Computed values

We ran PET-OMat-S (machine-learned potential) on Li6YLuAs4 (C2/m) (+1% biaxial strain in the (100) plane) and found that its energy relative to the unstrained cell is 1.508 meV/atom and its mean in-plane stress, positive in tension is 1.369 GPa. When MgZn4Se3Te2 (R3m) (+2% biaxial strain in the (0001) plane) is calculated with HSE, the strain normal to the (0001) plane is -1.196 %.